DFT results

| compound | symmetry | case | method | remark | ballistic Landauer conductance [G₀] | ballistic conductance normalised to cross-sectional area [×10¹⁵ S/m²] | area-normalized ballistic conductance relative to bulk | σ/σ_bulk (same constant τ) |
|---|---|---|---|---|---|---|---|---|
| Ru2Al3 | I4/mmm, #139 | unsupported Ø 0.44 nm nanowire with [110] axial orientation, made, 5 atoms per unit cell, composition Al3Ru2, T = 300 K, transport along the wire axis | PBEsol on rescaled r²SCAN geometries | not checked against measurements; functionals differ widely on its moments; its moments gain little, and may vanish with more k-points | 1.97 | 0.986 | 1.90 | 1.02 |